| crystal | case | method | remark | initial-state chemical shift of the zirconium 3d binding energy for one atom 4.0 Å from the centre of the defect, referenced to the perfect lattice [eV] |
|---|---|---|---|---|
| m-ZrO2 | Au-for-Zr substitution, charge -3 | DFT-r2SCAN | such values missed their lab check, which had only other elements | -0.67 |